| crystal | symmetry | system | method | remark | result |
|---|---|---|---|---|---|
| InGaZnO₄ (amorphous, quench rate = 270 K/ps) | - | Ga atom (bonded to 6 O at 1.91 to 2.19 Å), quenched, defect-free, sample ID 6 | r2SCAN with semicore states | such values missed their lab check; a learned potential made the glass | nuclear quadrupole coupling constant C_Q of ⁷¹Ga -6.0 MHz |
| the reaction CH2CHCHO* → CH2CHCO* + H* on Rh(111) | - | - | harmonic transition-state theory on RPBE//rev-vdW-DF2 | - | log10 kf(200 °C) in s⁻¹ 11.3; log10 kf(300 °C) in s⁻¹ 11.7; log10 kf(400 °C) in s⁻¹ 11.9; log10 kb (s⁻¹ per site, unit coverages) at 300 °C 8.0; log10 γ at 300 °C, γ = reaction probability per gas-surface collision -0.8 |
| AlN (wurtzite), La content 8.33% of cation sites | - | (0001) film, +2% epitaxial strain, one Al₄₄La₄N₄₈ SQS supercell, single-domain state | r²SCAN | the same calculation in r2SCAN+rVV10 missed its lab check | piezoelectric modulus d33,f of a laterally clamped film along the surface normal 6.35 pm/V |
| (100) surface of β-ZrF₄ | - | reaction Zr* + 4 F* + 4 HI(g) → Zr vacancy + ZrI4(g) + 4 HF(g) at a top Zr atom (originally bonded to 6 F), surface unit cell of 1.54 nm² | r2SCAN+rVV10 | this method missed its lab check on which materials etch | ΔE_rxn per atom removed (overall reaction) 4.59 eV |
| rutile TiO₂ supercell (8 formula units) with 1 Sc and 1 P substituting for Ti atoms | - | lowest-energy arrangement identified, zero stress, space group Cm (No. 8) | r2SCAN+rVV10 | not checked against measurements | effective number of nearest neighbors around P 4.9; maximum displacement d_max of P from its ideal site 0.37 Å; mean bond distance around Sc 2.075 Å; shortest Sc bond length 2.062 Å; effective number of nearest neighbors around Sc 6; maximum displacement d_max of Sc from its ideal site 0.07 Å |
| alpha-Al2O3 | R-3c | Ag on Al's site | DD-RSH-CAM | - | E_ZPL (electron capture, initial charge -1) 5.17 eV; relaxation energy for electron capture in charge state -1 1.54 eV; average phonon energy for electron capture in charge state -1 79 meV; Huang–Rhys factor (lower bound) for electron capture in the -1 charge state 19.6; classical ΔEb for nonradiative electron capture at charge -1 2.13 eV; PL band maximum ħω_max for radiative capture of a CBM electron in charge state -1 3.63 eV |
| reaction TaCp(CO)4(g) + 3/2 [Al(N(CH3)2)3]2(g) → Al3Ta(s) + CpH(g) + 9 CH3NCH2(g) + 4 CO(g) + 4 H2(g) | - | - | optB88-vdW//rev-vdW-DF2 | this method missed its lab check, putting depositions too far uphill | electronic energy change of the reaction, ΔE 19.32 eV; thermodynamic driving force as ΔG of reaction at 200 °C, each gas at 1 bar 6.04 eV; thermodynamic driving force as ΔG of reaction at 300 °C, each gas at 1 bar 3.66 eV; thermodynamic driving force as ΔG of reaction at 400 °C, each gas at 1 bar 1.29 eV |
| the reactant complex of the gas-phase reaction Hf(MeCp)2(CH3)2 + HOSiH2OSiH2OH → Hf(OSiH2OSiH2OH)(MeCp)(CH3)2 + MeCpH | - | singlet; second reactant: a molecular model of a pair of neighbouring silanols; surface modeled: silica; MeCpH: 1-methylcyclopentadiene | ωB97X-D3(BJ) | - | r_H–C (bond formed during the reaction) 2.40 Å; hydrogen-carbon bond order from Mayer analysis for the bond that the reaction forms 0.03 |
| gaseous RuCl(CO)3 | - | name: tricarbonylchlororuthenium | ωB97M-V//ωB97X-D3(BJ) | - | change in cation energy upon geometry optimization from the neutral structure -1.13 eV; ΔE for anion relaxation from the neutral equilibrium structure -0.20 eV |
| decomposition of adsorbed SiCl(CH₃)₃ to adsorbed SiCl(CH₃)₂ and adsorbed CH₃ on the Mo(110) surface | - | - | RPBE//rev-vdW-DF2 | the path may rise further; only an estimate, as no saddle converged; a reactant or product has no intact minimum; further bonds break past the saddle | transition-state energy referenced to the vapor-phase reactant 0.98 eV |
| O–Si bond scission of SiO* to O* + Si* over the Al termination of Al₃Ti(110) | - | - | r2SCAN+rVV10//rev-vdW-DF2 | the same calculation in rev-vdW-DF2 missed its lab check; no saddle, as the path falls straight to the products; the top lies below the separated reactants or products | barrier along the proposed path, relative to the adsorbed reactant -0.13 eV; energy of the highest point on the proposed path relative to the gas-phase reactant -2.96 eV |
| aqueous cleavage of the Si-O bond of SiF2-O in the ring SiF2O(SiH2O)2 (a cluster model of strained SiO2) by water | - | associative mechanism, in pure water, 3 extra water molecules treated explicitly | LC-ωPBE-D3(BJ)/SMD//B3LYP-D4 | this method missed its lab check | ΔG of the product complex vs. separated reactants (25 °C) 0.3 kJ/mol |